Calculated properties

Ca5Pd6Sn (space group Immm, orthorhombic) by DFT (r2SCAN) => density of states at the Fermi level with spin-orbit coupling 0.37 per eV per atom